Calculated properties

[vdW-DF-cx] SrPtAu11 (space group P-1), neutral H interstitial, 26-atom cell, from the pure elements (remark: doubtful: it includes the strain energy of another functional's geometry): formation energy = 0.33 eV
[HSE06] Cd5S2Se3 (space group C2): formation energy = -0.77 eV/atom